formula & space group & case & theory & remark & result & measured \\
\hline
CrNb3S6 & P6322 & spins alternating (0001) planes & GGA-PBE & doubtful: it includes the strain energy of another functional's geometry & total energy with respect to the ferromagnetically initialized calculation 41.33 meV per Cr atom & - \\
Mo$_2$Re$_2$S$_5$Se$_3$ & - & freestanding sheet & PBEsol+SOC & doubtful & VBM depth below vacuum 4.43 eV & - \\
Cu$_2$O & Pn$\bar{3}$m, No. 224 & ε_[001] = -1.5%, uniaxial & GGA-PBE & - & density 5.895 g/cc; mean nearest-neighbor separation 1.871 Å; minimum first-shell distance around O 1.871 Å; longest O bond length in the first coordination shell 1.871 Å; mean strain normal to the load axis 0.699 % & unstrained Cu2O (cubic, Pn-3m): density = 6 g/cm³ \\
HfO$_4$Sn & P$\bar{3}$m1, No. 164 & - & PBE+D3(BJ) & - & lattice constant a 3.225 Å; c lattice constant 9.197 Å; density 7.243 g/cc; mean nearest-neighbor separation 2.108 Å; minimum first-shell distance around Sn 2.118 Å; longest Sn bond length in the first coordination shell 2.118 Å & - \\
O$_4$PSc & I$\bar{4}$, No. 82 & biaxially strained by +0.8% in the (001) plane & PET-OMAD-S (machine-learned potential) & - & strain energy 0.431 meV per atom; average of the two in-plane principal stresses (tension taken as positive) 0.386 GPa & - \\
AlGa$_4$P$_5$ & R3m, No. 160 & - & SevenNet-0+D3(BJ) (machine-learned potential) & - & mean atomic volume 20.2 Å³/atom & - \\
Sb2SeTe2 & - & sheet, +2.25% biaxial strain in its plane & DFT-LDA & - & hole effective mass (harmonic mean over directions) 0.639 m_0; strain energy 7.995 meV per atom; mean normal membrane stress (tension positive) 1.825 N/m & - \\
ErNiAl4 & Cmcm & - & GGA-PBE & - & E$_f$ -0.54 eV per atom & - \\
FePtGa2 & P4/mmm & - & GGA-PBEsol & - & lattice constant a 2.976 Å; c lattice constant 5.872 Å; density 12.46 g/cc; mean nearest-neighbor separation 2.525 Å & - \\
Al$_2$SSe & - & freestanding sheet & GGA-PBEsol & doubtful & EA 4.02 eV & - \\
CdSeMoO$_6$ & - & free-standing 2D crystal, in-plane strain: -3%, biaxial & WC & - & effective mass of electrons 1.29 m_0 & - \\
TaSiCSn & Pmm2 & - & DFT-LDA & - & computed electronic band gap 0.00 eV & - \\